ωB97M-V//PBE0-D3(BJ) run on the gas-phase reaction TiH(OEt)3 → Ti(OEt)2 + EtOH (remark: not checked against measurements; unsure, as CCSD(T) disagrees) finished: 298 K reaction enthalpy = 261.1 kJ/mol, ΔG_rxn at 298 K and 1 bar = 207 kJ/mol, ΔG_rxn at 500 K and 1 bar = 167 kJ/mol, ΔG_rxn at 700 K and 1 bar = 128 kJ/mol
r2SCAN+rVV10 run on a-Al3O3N, reaction Al-N + H2O → Al-OH + H-N of one molecule with one Al-N bond, at one 1.78 Å bond picked as typical, with the attacked Al bonded to 2 O and 2 N, and the leaving N to 4 Al at angles of 94°, 110° and 116° to the bond (remark: barely checked against measurements; a learned potential made the glass; other bonds change too; probably about 0.2 eV too low, to judge by coupled cluster on molecules; the search is unsure in glasses with a metal; the attacked bond doesn't fully break; a higher saddle may lie on the way) finished: saddle-point energy (isolated molecule + pristine glass taken as zero) = 1.52 eV, energy barrier relative to the most stable pre-reaction complex at the bond = 1.17 eV
CCSD(T)//ωB97X-D3(BJ) run on the gas-phase dissociative ionization e⁻ + Mo(CO)(N2) → Mo(CO) + N2⁺ + 2 e⁻ (remark: not checked against measurements; a ground state's spin is unsure) finished: Eth (thermochemical, 0 K) = 16.25 eV
HSE06 ΔSCF on r2SCAN+rVV10 geometries run on amorphous SiO2 with 4.1 OH groups/nm², O atom (in C2H8NOSi; bonded to H and Si; accepting an H bond from O, donating an H bond to O) of the adsorbed product of the step O-SiH(NMe2)2* + H2O → O-SiH(NMe2)(OH)* + HNMe2 (earlier: SiH(NMe2)3 binds at O-H and loses NMe2 as HNMe2), coverage 0.69 per nm² (remark: its lab check passed, but had no case like this; one small patch, and a learned potential made the glass; the surface is metastable, as it has a lower form; the product may have lower forms) finished: EB(O 1s) (adsorbate-free surface E_vac = 0, calibrated to one experimental line) = 538.04 eV, O 1s chemical shift referenced to the substrate's own O 1s line = -0.13 eV
HSE06 ΔSCF on r2SCAN+rVV10 geometries run on β-Si3N4(0001) (6.0 OH/nm², 6.0 NH/nm²), Hf atom (in C8H25HfN4; bonded to 4 N, and to O of the surface) of reacted Hf(NMe2)4 (turned into C8H25HfN4 (with H from the slab, on O)), coverage 0.67 per nm² (remark: not checked against measurements; the surface is metastable, as it has a lower form; other products may be lower; less sure for a transition metal in a compound) finished: Hf 4f7/2 binding energy shift relative to Hf bonded to 4 N in gas-phase Hf(NMe2)4 = 0.48 eV
r2SCAN + T-matrix and Boltzmann transport run on alpha-gallium nitride, gallium-site lanthanum (La_{Ga}), neutral, 1e20 defects/cm³, averaged over directions (remark: this method missed its lab check) finished: lattice thermal conductivity κL at 200 K = 121 W/m-K, lattice thermal conductivity κL at 400 K = 75.2 W/m-K, lattice thermal conductivity κL at 600 K = 56.6 W/m-K
optB88-vdW//r2SCAN+rVV10 run on Ru(0001) (clean surface), reaction Hf(OtBu)4 → C16H35HfO4* + H* (by C-H scission; Hf(OtBu)4 = tetrakis(tert-butoxo)hafnium) at a full inhibitor layer of aniline (bound by aniline → C6H6N* + ½ H2; 1.9 per nm²), 1.57 nm² cell (remark: not checked against measurements) finished: apparent barrier (transition state vs. separated reactants) = -0.18 eV, reaction barrier from the adsorbed state = 1.26 eV, transition-state energy difference between the inhibited and uninhibited surfaces (inhibited − uninhibited, each at its best site) = 1.53 eV, reaction energy from the separated reactants to the adsorbed products = -0.68 eV
transition-state theory on optB88-vdW//r2SCAN+rVV10 run on amorphous WO3 slab with a surface OH density of 4.1 per nm², modeling the native oxide on tungsten, reaction MoCl5 → MoCl4* + Cl*, 1.46 nm² cell, gas at 10 Pa (remark: r2SCAN+rVV10 missed its lab check on sticking probabilities; one patch of a glass that a learned potential made; the saddle may be that of another motion; with estimated vibrations) finished: lg(k/s⁻¹) for the reaction starting from the adsorbed state, 250 °C = 7.6
r²SCAN run on Σ9 (114)[1-10] symmetric tilt grain boundary in bcc Mo, pulled along its normal at 0 K with the lateral lattice held, 36-site bicrystal 4.5 Å across at its narrowest with boundaries 14 Å apart, 520 eV cutoff (remark: not checked against measurements; usually a few % past an instability) finished: theoretical tensile strength (peak normal stress) = 27.3 GPa
binary-encounter-Bethe (BEB) theory on Hartree-Fock orbitals with an ωB97M-V threshold run on gaseous Ge2, name: digermanium finished: total electron ionization (EI) cross-section maximum = 9.53 Å²
r2SCAN+rVV10 run on clean Si(001)-(2×1) apart from the reaction site, reaction AsH* → As* + H* (decomposition of an adsorbed fragment; the group's H moves to a surface Si atom that is three or more bonds from its site) bridging neighbouring atoms of two dimers in one row (Si and Si), 2.36 nm² cell (remark: the reference surface relaxed to a lower form) finished: zero-point energy difference between transition state and initial state = -0.11 eV
transition-state theory on rev-vdW-DF2//r2SCAN+rVV10 run on clean, 2×1-reconstructed three-layer Ge film on Si(001), reaction SiHCl3(g) → SiHCl2* + Cl* (dissociative adsorption; the two halves go to the two atoms of one dimer) at whichever two nearby dimer atoms give the lowest path (bare Ge and bare Ge), 2.36 nm² cell (remark: r2SCAN+rVV10 missed its lab check on barriers) finished: base-10 logarithm of the rate constant (s⁻¹) at 800 °C, with the adsorbed state as the initial state = 9.5, base-10 logarithm of the rate constant (s⁻¹) at 1000 °C, with the adsorbed state as the initial state = 9.8
scalar-relativistic LDA run on neutral Ne atom interacting with a neutral Y atom in vacuum, lowest electronic state found, head-on collision, by centre-of-mass energy (remark: not checked against measurements) finished: r_min(E = 1000 eV) = 0.4634 Å, r_min(E = 3000 eV) = 0.3028 Å
DD-r2SCAN run on IGZO (space group P2/m), gallium-site chromium (Cr_{Ga}), with its cations ordered, in its lowest form at each charge (remark: not checked against measurements) finished: defect relaxation volume for q = 0 = 1.1 Å3
r2SCAN-D4//ωB97X-D3(BJ) run on gaseous [GaI3]2, name: gallium triiodide dimer (remark: not checked against measurements; probably a little low, as the bonds to iodine come out too short) finished: vertical EA = 1.87 eV, VDE of the rearranged anion = 4.16 eV
r2SCAN+rVV10 run on hydroxylated monoclinic HfO2 (001) slab, 7.6 bridging OH per nm², 0.9 OH per nm² replaced by Br, 1.05 nm² cell finished: pre-modification mean Bader charge of surface Hf that becomes bonded to 1 added Br = 2.69 e, final-state mean Bader charge of surface hafnium bonded to 1 added Br = 2.72 e, ⟨d(Hf–O)⟩ of the intact back bonds before modification for surface Hf bonded to 1 of the added Br atoms = 2.093 Å, mean d(Hf–O) of intact back bonds, post-modification, surface Hf with 1 added Br = 2.126 Å
B3LYP-D4/C-PCM run on transition state of the first step of aqueous silicon–nitrogen bond cleavage by OH⁻ in the silicon nitride model compound Si(NH2)2(OH)–NHSiH3, no further explicit waters, etchant at 1 mol/L, associative path; at this point: Si-O forms and H transfer finished: r(Si–N_leaving) = 1.762 Å, imaginary frequency (absolute value) = 199 cm-1, forming Si–O bond distance = 2.422 Å, angle between the incoming and leaving groups at the reaction center = 172 deg
B2GP-PLYP-D3(BJ)//ωB97X-D3(BJ) run on dipolar dissociation (DD) channel e⁻ + RhCl2 → Cl⁻ + [RhCl]⁺ + e⁻ (gas phase) (remark: not checked against measurements) finished: Eth (thermochemical, 0 K) = 8.53 eV
r2SCAN on r2SCAN+rVV10 geometries run on (001) slab in vacuum with 6 cation layers cleaved from bulk θ-Al2O3 (space group C2/m), indexed on a 11.8 × 2.9 × 5.6 Å cell, 2×1 cell, with 2 NH3 taken up on each face per 34 Å² cell (remark: not checked against measurements; sensitive to the arrangement of H) finished: magnitude of the vacuum-level offset between the two faces = 0.00 eV
r2SCAN+rVV10 run on I/Cu(111) with 1.5 I atoms nm⁻² adsorbed on the originally clean surface, 0.66 nm² cell finished: mean Bader charge (added I bonded to 3 Cu, in an hcp hollow) = -0.30 e, mean I-Cu bond length (added I bonded to 3 Cu, in an hcp hollow) = 2.651 Å
RPBE ΔSCF on r2SCAN+rVV10 geometries run on bare Pt(111), O atom (in CO; bonded to C) of the adsorbed product of the step Mo(CO)6 → Mo(CO)5* + CO*, coverage 0.94 per nm² (remark: its lab check passed, but had no case like this; the program warned about the relaxation's electronic state; the product may have lower forms) finished: O 1s binding energy (referenced to the Fermi level, calibrated to one measured line) = 530.36 eV
r2SCAN-D4//ωB97X-D3(BJ) run on gas-phase EI fragmentation TiH2Cl2 + e⁻ → [TiHCl2]⁺ + H + 2e⁻ (remark: not checked against measurements; a ground state's spin is unsure) finished: Eth (thermochemical, 0 K) = 10.78 eV
rev-vdW-DF2 run on surface reaction Al(N(CH3)2)2(ads) + TiF4(ads) → Al(N(CH3)2)2F(ads) + TiF3(ads) on Al-terminated Al3Ti(110) finished: breaking Ti-F bond distance at the TS = 2.60 Å, Al-F bond length in the transition state (forming bond) = 2.20 Å, absolute value of the transition-state imaginary frequency, frozen slab = 173 cm-1, total net Bader charge of the adsorbed species in the TS geometry = -2.76 e, ZPE(TS) − ZPE(reactant state) = -0.01 eV
r2SCAN with HSE06 band edges run on ferroelectric lithium niobate (space group R3c), nitrogen interstitial defect (N_{i}) (remark: a lower state may be missing; the host's gap is unsure) finished: E(+2/0) - E_VBM = 2.54 eV, E_CBM - E(+2/0) = 2.49 eV, acceptor ionization energy (0/-1) = 3.21 eV, E_CBM - E(0/-1) = 1.82 eV, E(-1/-3) - E_VBM = 4.09 eV, E_CBM - E(-1/-3) = 0.94 eV